lutetium monosulfide (LuS) (F-43m); PET-OMAD-S (machine-learned potential); total energy with respect to the NaCl-type structure: 267.7 meV atom⁻¹
FeO (Fm-3m), started as R-3m; DFT (PBE) (remark: doubtful: it includes the strain energy of another functional's geometry); total energy with respect to the NaCl-type structure: 0.01 meV atom⁻¹
GeSb (P4/mmm); DFT (PBE) (remark: doubtful); total energy with respect to the NaCl-type structure: 87.24 meV atom⁻¹
cinnabar cadmium(II) telluride; DFT (PBEsol); total energy with respect to the NaCl-type structure: -41.77 meV atom⁻¹
AgCl (Pm-3m); GFN1-xTB (tight binding); total energy with respect to the NaCl-type structure: 48.65 meV atom⁻¹
B3 magnesium monoxide; hybrid DFT (HSE06) (remark: doubtful: it includes the strain energy of another functional's geometry); total energy with respect to the NaCl-type structure: 131.3 meV atom⁻¹
rubidium bromide (RbBr) (P6₃/mmc); MACE-MPA-0 (machine-learned potential); total energy with respect to the NaCl-type structure: 45.12 meV atom⁻¹
SnSe (F-43m); DFT (r2SCAN); total energy with respect to the NaCl-type structure: 295.1 meV atom⁻¹
germanium(II) sulfide (GeS) (P6₃mc); DFT-LDA; total energy with respect to the NaCl-type structure: 192.1 meV atom⁻¹
lithium fluoride (LiF) (Pm-3m); DFT (PBEsol); total energy with respect to the NaCl-type structure: 282.6 meV atom⁻¹
wurtzite lithium chloride; WC; total energy with respect to the NaCl-type structure: 25.82 meV atom⁻¹
hafnium(III) nitride (HfN) (F-43m); DFT (PBEsol) (remark: doubtful: it includes the strain energy of another functional's geometry); total energy with respect to the NaCl-type structure: 347.8 meV atom⁻¹
zirconium(III) nitride (ZrN) (P-6m2); PET-OMat-S (machine-learned potential); total energy with respect to the NaCl-type structure: 382.7 meV atom⁻¹
yttrium(III) nitride (YN) (P6₃/mmc), started as wurtzite; WC (remark: doubtful: it includes the strain energy of another functional's geometry); total energy with respect to the NaCl-type structure: 123.1 meV atom⁻¹
alpha-caesium chloride; DFT (PBEsol); total energy with respect to the NaCl-type structure: 12.01 meV atom⁻¹
lead monoselenide (PbSe) (Pm-3m); DFT-LDA (remark: doubtful: it includes the strain energy of another functional's geometry); total energy with respect to the NaCl-type structure: 209.7 meV atom⁻¹
germanium(II) telluride (GeTe) (P6₃/mmc); PET-OMat-S (machine-learned potential) (remark: doubtful: it includes the strain energy of another functional's geometry); total energy with respect to the NaCl-type structure: 39.74 meV atom⁻¹
zinc-blende NbN (F-43m); PET-OMat-S (machine-learned potential); total energy with respect to the NaCl-type structure: 188.8 meV atom⁻¹
germanium(II) selenide (GeSe) (P6₃/mmc); PW91 (remark: doubtful: it includes the strain energy of another functional's geometry); total energy with respect to the NaCl-type structure: 71.62 meV atom⁻¹
wurtzite LiBr (P63mc); SevenNet-0+D3(BJ) (machine-learned potential); total energy with respect to the NaCl-type structure: 27.73 meV atom⁻¹
scandium monoarsenide (ScAs) (P6₃/mmc), started as NiAs type; WC (remark: doubtful: it includes the strain energy of another functional's geometry); total energy with respect to the NaCl-type structure: 89.10 meV atom⁻¹
barium monosulfide (BaS) (Pm-3m); DFT (PBEsol); total energy with respect to the NaCl-type structure: 165.2 meV atom⁻¹
lanthanum monoarsenide (LaAs) (F-43m); DFT-LDA (remark: doubtful: it includes the strain energy of another functional's geometry); total energy with respect to the NaCl-type structure: 595.5 meV atom⁻¹
hafnium(IV) carbide (HfC) (P-6m2); DFT (PBE); total energy with respect to the NaCl-type structure: 785.5 meV atom⁻¹
thallous chloride (TlCl) (F-43m); PET-OMAD-S (machine-learned potential); total energy with respect to the NaCl-type structure: 107.3 meV atom⁻¹
PbTe (Cmcm); RPBE (remark: doubtful: it includes the strain energy of another functional's geometry); total energy with respect to the NaCl-type structure: 37.96 meV atom⁻¹
CaS (P63/mmc); DFT-LDA (remark: doubtful: it includes the strain energy of another functional's geometry); total energy with respect to the NaCl-type structure: 171.9 meV atom⁻¹
scandium(III) nitride (ScN) (P-6m2); DFT (PBE); total energy with respect to the NaCl-type structure: 517.4 meV atom⁻¹
aluminium nitride (AlN) (P6₃/mmc); PET-MAD-S 1.6 (machine-learned potential); total energy with respect to the NaCl-type structure: 150.6 meV atom⁻¹
yttrium monoantimonide (YSb) (F-43m); LAK; total energy with respect to the NaCl-type structure: 436.4 meV atom⁻¹
silver monobromide (AgBr) (F-43m); PW91 (remark: doubtful: it includes the strain energy of another functional's geometry); total energy with respect to the NaCl-type structure: -33.40 meV atom⁻¹
wurtzite copper monochloride (P6₃mc); optB88-vdW; total energy with respect to the NaCl-type structure: -119.5 meV atom⁻¹